Simulation summary

Crystal & Space group & Case & expt. & Method & Calculated band-gap energy [eV] \\
\hline
TiCoNi2Al2 (11-20) & P3m1 & t_film = 4.1 Å & - & PBE & 0.0 \\
BaZnPF & P4/nmm & - & - & RPBE & 0.5 \\
Ga2AlAs2Sb (0 1 0) & Cm & t_film = 8.4 Å & - & HSE06 & 1.6 \\
SnGe4Se2Te3 & Cm & - & - & HSE06@PBE & 0.3 \\
AgNO2 & Imm2 & isolated sheet, 5 layers thick & - & HSE06@PBE & 2.4 \\
ordered Zn0.25Cd0.75P2 & C222 & - & - & HSE03 & 1.4 \\
zinc-blende InP & F-43m & - & band gap = 1.35 eV (sphalerite, at Γ) & PBEsol & 0.3 \\
B1 SrSe & - & - & band gap = 3.81 eV (NaCl structure, 2 K, indirect, X-Gamma) & GW (G0W0 from PBE) & 3.4 \\
chalcopyrite CuAlTe2 (1 1 0) & - & t_film = 10.8 Å & bulk CuAlTe2 (I-42d): band gap = 2.06 eV (approximate) & PBE & 1.0 \\
B2 AlNi & Pm-3m & (110) surface, 10.2 Å film & bulk AlNi (CsCl structure, Pm-3m): band gap = 0 eV (metallic, no gap) & PBE & 0.0 \\
ordered Na0.25Li0.75Cl & Pm-3m & - & - & GW (G0W0 from PBE) & 8.6 \\
chalcopyrite CdSnAs2 (1 1 0) & I-42d & t_film = 8.7 Å & bulk CdSnAs2 (chalcopyrite, I-42d): band gap = 0.26 eV (298 K) & WC & 0.7 \\